{"compound": "OH-covered SiO2 (101) surface (α-cristobalite model) with 4.9 (Si-O)3Si-OH groups per nm²", "system": "etch step (*O)Si(OH)3 + H2O(g) + H2O(g) → *OH + H2O(g) + Si(OH)4(g) (H2O breaking the last Si-O back bond, with a second H2O as the proton's relay; once the site has reacted with 2 H2O), periodic surface cell, 1.63 nm² in area", "method": "HSE06-D3(BJ)//r2SCAN+rVV10", "remark": "not checked against measurements", "E_ads of both molecules together before reaction (negative if bound) [eV]": -1.45, "ΔE_rxn (separated reactants → separated products) [eV]": 0.78, "most favorable ΔEr among the sites examined, with reactants and products both at infinite separation [eV]": 0.70, "reaction energy before product desorption, relative to the separated reactants [eV]": -1.08, "energy to desorb both gaseous products [eV]": 1.86}